1. Ni substituting for Co at the Σ11 (113)[1-10] symmetric tilt grain boundary in fluorite CoSi2, 1.07 solute atoms per nm²: r²SCAN (remark: the solute's site lies off the boundary plane) shortest Ni-Si distance 2.32 Å, shortest Ni-Co distance 2.53 Å, expansion normal to the boundary, relative to the clean one 0.00 Å